When an O atom (bonded to 3 In; 3.03 Å from the defect) at interstitial H (charge +1; as a hydroxyl; nearest metals In at 2.6 Å, In at 2.6 Å, In at 2.9 Å, In at 3.0 Å and In at 3.2 Å) in amorphous In2O3 is calculated with HSE06 on r2SCAN geometries (remark: such values missed their lab check; a learned potential made the glass), the ¹⁷O QCC (C_Q) is 3.95 MHz.
When the gas-phase reaction TeBr⁻ → Te⁻ + Br is calculated with ωB97M-V//ωB97X-D3(BJ) (remark: not checked against measurements), the dissociation energy D_0 is 2.56 eV.
We ran RPBE//rev-vdW-DF2 on the reaction SiClI* → SiCl* + I* on Si-terminated NiSi2(111) (remark: no saddle, as the path falls straight to the products; the top lies below the separated reactants or products) and found that its forward barrier on the proposed reaction coordinate, measured from the adsorbed reactant is -0.04 eV.
When a polar Pca2_1 ZrO₂(001) slab between the (110) faces of two vanadium electrodes shorted together (8 cation planes thick, bcc V strained to fit the film, abrupt single-domain model, polarization counted from cubic fluorite) is calculated with PBEsol on r2SCAN+rVV10 geometries (remark: the same calculation in HSE06 missed its lab check; a band edge is near the Fermi level in r2SCAN+rVV10, so carriers may spill into the film), the electron barrier Φe at the interface with negative bound polarization charge is 0.72 eV, the n-type SBH (polarization into the interface) is 0.23 eV, the Schottky barrier for holes ΦBp (P away from the contact) is 3.13 eV and the depth of the valence-band maximum below the electrode Fermi level (P toward the interface) is 3.62 eV.
When the reaction O-H* + AlMe2(OiPr) → O-AlMe2* + iPrOH (AlMe2(OiPr) = isopropoxodimethylaluminium) at a full inhibitor layer of bis(dimethylamino)dimethylsilane (bound by SiMe2(NMe2)2 + H* → SiC4H12N* + C2H7N; 1.8 per nm²) on amorphous Al₂O₃ surface bearing 7.2 OH groups per nm² (1.11 nm² cell) is calculated with r2SCAN+rVV10 (remark: one patch of a glass that a learned potential made; the slab has a lower form), the net Bader charge of the reacting H atom at the TS is 0.64 e and the net Bader charge of the reacting Al atom at the TS is 2.46 e.
We ran ωB97M-V//ωB97X-D3(BJ) on gaseous AlCl3 (name: aluminium trichloride) (remark: not checked against measurements) and found that its EA_vert is 0.04 eV, its electron affinity E(optimized neutral) − E(optimized anion) is 1.24 eV and its VDE of the anion is 2.46 eV.
When a magnesium-for-iridium substitution (Mg_{Ir}) in IrAl in Pm3̄m is calculated with RPBE + defect scattering theory (remark: not checked against measurements; spin-orbit coupling would change it), the dρ_0/dc (c → 0) is 4.83 μΩ cm per at.%.
We ran r2SCAN+rVV10 on Ir_2 adsorbed on the (2×2) O(hcp)/Ru(0001) surface at 0.25 ML O coverage (lowest form found, including any reaction with the surface) (remark: this method missed its lab check; it reacts with the surface, and a lower structure may well be missing; the slab's magnetism may be an artefact) and found that its island binding energy per atom with respect to well-separated adatoms (> 0 if bound) is 0.93 eV, its formation energy per metal atom (reference: bulk metal) is 1.71 eV and its Eb = (E_slab + n E_atom − E_cluster/slab)/n is 5.87 eV.
When the reaction CH2NCH* → CH2NC* + H* on Ni-terminated δ-Ni2Si(100) (axes b < a < c) is calculated with rev-vdW-DF2 (remark: this method missed its lab check), the activation energy from the adsorbed reactant is 0.91 eV.
When MoO(OH)* + H* -> MoO* + H₂O* on Mo (111) is calculated with optB88-vdW//rev-vdW-DF2 (remark: this method puts whole depositions too far uphill), the energy change of the surface reaction, each species adsorbed on its own is 1.48 eV.
When Ge-substituted InP (F-43m, 3.12% Ge occupancy on the P site, 6.1×10²⁰ cm⁻³) (periodic array of neutral dopants, at the undoped r2SCAN+rVV10 lattice, no spin-orbit coupling) is calculated with HSE06 on r2SCAN geometries (remark: not checked against measurements), the fraction of spectral weight remaining in the unfolded band at the Fermi surface (FS) is 69 %, the Ge-projected weight of the band at EF is 13 % and the replaced-atom character of the undoped band at the Fermi surface is 2.3 %.
We ran HSE06 on r2SCAN+rVV10 geometries on polar orthorhombic Hf₀.₅Zr₀.₅O₂ (Pca2₁) with N on 3.12% of anion sites, charge-compensated by vacancies on 1.56% of O sites (stress-free, one quasi-random Hf16Zr16O61N2 cell, uniform polarization reversal through the tetragonal structure) and found that its calculated band-gap energy (at the transition state) is 4.82 eV.
When Al in place of Hf paired with a vacancy of O at the 180° domain wall on (010) in polar orthorhombic (Pca21) Hf0.5Zr0.5O2 (with the tetragonal pattern reversed and the polar layers in register, which is locally Pbca, cations ordered in planes that alternate along c, charge +1, defect at (0, 0, 0) and (-0.25, -0.25, -0.25) of the non-polar parent's cell, 3-fold O site, one defect per 53 Å² of wall, wall moving with oxygen crossing the cation plane) is calculated with HSE06 on r2SCAN+rVV10 geometries (remark: not checked against measurements), the intrinsic domain-wall motion barrier (no defect) for the same wall area is 0.849 eV.
We ran r2SCAN+rVV10 with HSE06 band edges on a chlorine interstitial defect (Clᵢ) in ZB indium phosphide (in the growth that favours it most, with chemical potentials relative to the elements of -1.71 eV for Cl) (remark: a lower state may be missing; not checked against measurements) and found that its charge-state +1 formation energy (EF at the VB maximum) is 2.00 eV, its charge-state -1 formation energy (EF at the VB maximum) is 4.03 eV and its defect formation energy with EF halfway between the VBM and CBM is 2.70 eV.
When an O atom (bonded to 1 In and 2 Ga; 1.64 Å from the defect) at interstitial H (charge +1; as a hydroxyl; nearest metals Ga at 2.3 Å, Ga at 2.3 Å, Ga at 2.5 Å, Ga at 2.9 Å and In at 3.2 Å) in amorphous In-Ga mixed oxide with a molar In-to-Ga ratio of 1:1 is calculated with LAK on r2SCAN geometries (remark: such values missed their lab check; a learned potential made the glass), the ¹⁷O QCC (C_Q) is -4.59 MHz.
We ran HSE06 on r2SCAN+rVV10 geometries on a 3-layer stack of BN in Ab Bc Ca stacking (sites lettered from the bottom, anions in capitals) (remark: not checked against measurements) and found that its calculated band-gap energy is 5.59 eV.
When the gas-phase abstraction reaction of TiCl₄ with CH₃ to give TiCl₃ and CH₃Cl is calculated with r2SCAN-D4//ωB97X-D3(BJ) (remark: the same calculation in ωB97M-V missed its lab check on activation energies; the saddle lies below the separated products), the Δ‡H at 298 K (doublet PES, referenced to separated reactants) is 26.9 kJ mol⁻¹.
We ran RPBE//rev-vdW-DF2 on the (0001) surface of Ni2Al3 in P-3m1 (outer planes as cut: Ni/Al/Al/Ni at depths of 0.0/1.0/2.4/3.5 Å, axes: 4.0 × 4.0 × 4.9 Å) (remark: not checked against measurements) and found that its work function is 4.06 eV.
We ran GGA-PBEsol on the Σ11 (77-1)/(-5-57)[1-10] asymmetric tilt grain boundary in fcc Ag (remark: the same calculation in r2SCAN missed its lab check; a lower structure may exist; may depend on the cell's size) and found that its EGB is 0.529 J/m².
When a Cl atom (bonded to Al of the surface) of reacted BCl3 (split into BCl2 (on Al and N) and Cl (on Al)) on bare AlN(10-10) (coverage 1.08 per nm²) is calculated with r2SCAN ΔSCF on r2SCAN+rVV10 geometries (remark: its lab check passed, but had no case like this; other products may be lower), the Cl 2p3/2 core ionization energy (relative to the vacuum level of the surface with no adsorbate, calibrated using one experimental peak) is 202.96 eV.
We ran r²SCAN on an isolated 2.97 nm thick (111) slab of CoSi₂ (cobalt disilicide) in Fm3̄m (29 atomic layers, both faces Si-terminated and cut 1.53 Å above the next Si layer, 300 K, current along [1-21]) (remark: not checked against measurements) and found that its Sharvin conductance per unit width with EF shifted by -0.2 eV is 31.2 G₀/nm, its Sharvin conductance per unit width with EF shifted by -0.1 eV is 29.3 G₀/nm, its Sharvin conductance per unit width with EF shifted by +0.1 eV is 27.4 G₀/nm and its Sharvin conductance per unit width with EF shifted by +0.2 eV is 25.5 G₀/nm.
When the gas-phase reaction Zr(OMe)3(OtBu) → Zr(OMe)3 + OtBu is calculated with a collision-limit estimate on ωB97M-V//PBE0-D3(BJ) (remark: not checked against measurements), the log10 of the upper limit to the high-pressure-limit rate constant (s⁻¹) at 200 °C is -32.9, the log10 of the upper limit to the high-pressure-limit rate constant (s⁻¹) at 300 °C is -23.6 and the log10 of the upper limit to the high-pressure-limit rate constant (s⁻¹) at 400 °C is -17.0.
We ran ωB97M-V/SMD//B3LYP-D4 on Si–Si bond hydrolysis by liquid water at the (100)-like SiF₂-Si edge site of the H-terminated Si10 cage cluster (3 further explicit waters, in pure water, associative path) (remark: this method missed its lab check) and found that its ΔG of the product complex vs. separated reactants (25 °C) is -80.5 kJ mol⁻¹.
When MoCl5 adsorbed on a full inhibitor layer of acetic acid (bound by AcOH + OH* → C2H3O2* + H2O; 3.4 per nm²) on amorphous SiO₂ surface bearing 4.1 OH groups per nm² (1.45 nm² cell) is calculated with optB88-vdW//r2SCAN+rVV10 (remark: not checked against measurements; one patch of a glass that a learned potential made; the slab has a lower form), the adsorption energy for molecular (undissociated) adsorption, negative if favorable is -1.22 eV.
We ran r2SCAN+rVV10 on lanthanum- and scandium-doped Pca2_1 HfO₂ with the two dopants on 3.12% and 3.12% of the cation sites respectively and 1.56% of the O sites vacant for charge compensation (stress-free, one quasi-random Hf30LaScO63 cell, uniform polarization reversal with the polar and spacer layers swapping roles) (remark: not checked against measurements; another path to the same state is lower) and found that its energy barrier for polarization reversal is 93.7 meV per formula unit.
When CH₃CO_ad → CH₂CO_ad + H_ad on IrSi (011) (Si-terminated, axes b < a < c) is calculated with optB88-vdW//rev-vdW-DF2 (remark: not checked against measurements), the energy change of the surface reaction, each species adsorbed on its own is 0.44 eV.
We ran r²SCAN on a Zn atom (bonded to 5 O; to 4 O without the defect; 3.79 Å from the defect) at an O vacancy (charge 0; the missing O was bonded to 3 In and 1 Zn; nearest metals Zn at 1.7 Å, In at 2.1 Å, In at 2.1 Å, In at 2.6 Å and In at 3.5 Å) in a-InGaZnO (In:Ga:Zn = 2:1:1) (remark: such values missed their lab check; a learned potential made the glass) and found that its ⁶⁷Zn NMR quadrupolar coupling parameter C_Q is 17.2 MHz and its asymmetry ηQ of the quadrupole coupling tensor is 0.88.
When a free-standing (100) film of 4 cation layers cut from α-PbO2-type (Pbcn) SnO2 (indexed on a 4.7 × 5.7 × 5.2 Å cell, bare) is calculated with PBEsol on r2SCAN+rVV10 geometries (remark: not checked against measurements), the surface energy (mean of both faces) is 1.72 J/m², the total energy referenced to the bulk rutile structure (space group P42/mnm) is 846.7 meV per cation, the E_bulk(parent crystal) − E_bulk(rutile, P42/mnm) is 42.4 meV per cation and the absolute vacuum-level difference between the two surfaces is 0.00 eV.
We ran r2SCAN ΔSCF on an In atom (with a share of the trapped electrons; neighbours O at 2.15, 2.19, 2.27 and 2.31 Å; nearest metal In at 2.78 Å; 1.77 Å from the defect) at an O vacancy holding one H (charge -1; as H on metal; the missing O was bonded to 3 In; nearest metals In at 1.8 Å, In at 2.0 Å, In at 2.5 Å, Zn at 2.6 Å and In at 3.6 Å) in amorphous In-Ga-Zn oxide (In:Ga:Zn = 3:1:1) (remark: not checked against measurements; a learned potential made the glass; metals trap two of the electrons, and in HSE06 such forms are almost never as stable as charge +1; without the cell's charged background, about 0.2 eV higher per unit of positive charge) and found that its indium 3d core-level binding energy minus its mean value in the film without defects is -0.28 eV.
We ran PBEsol on HSE06 geometries on a carbon-for-oxygen substitution (C_{O}) in monoclinic zirconia in P2₁/c (charge +3, spin 1/2, on the O site with 3 Zr at a mean 2.09 Å, about C1 symmetry, nucleus: Zr with 7 O at 2.09 to 2.23 Å, 2.92 Å from the atom with the most spin) and found that its ⁹¹Zr quadrupole coupling constant CQ is 26.5 MHz and its atomic spin population (Voronoi partitioning) is 0.012 electrons.
When gaseous Ga(acac)2 (name: bis(acetylacetonato)gallium) is calculated with ωB97M-V//ωB97X-D3(BJ), the energy change on structural relaxation of the cation after vertical ionization is -0.45 eV and the E(anion, rearranged minimum) − E(anion, neutral geometry) is -1.30 eV.
We ran CCSD(T)//ωB97X-D3(BJ) on the gas-phase dissociative ionization e⁻ + Al(iPr)2 → Al(iPr) + iPr⁺ + 2 e⁻ (remark: not checked against measurements) and found that its thermochemical reaction threshold ΔE(0 K) is 8.86 eV.